Computed values

## NiSi (space group Pnma), randomly placed B atoms on Si sites, 6.2 per 100 lattice sites, or 12% of the Si sites
DFT (PBEsol) results
remark: a cell changed shape, which a film might not allow
D_calc: 6.18 g/cm³
volume dilatation referred to a perfect lattice of as many sites (uncertain by no less than 0.5 percentage points): -3.9 %

## wurtzite CdSe, N in an interstitial position (N_{i})
r²SCAN+rVV10 with HSE06 band edges results
remark: a lower state may be missing
ZPL (h⁺ capture at q = 0): 0.88 eV
Franck–Condon shift for hole capture at charge 0: 0.47 eV
avg. phonon energy (h⁺ capture at q = 0): 39 meV
classical activation barrier to radiationless hole capture at a centre of charge 0: 0.09 eV
PL FWHM (300 K, hole capture, initial charge 0): 0.40 eV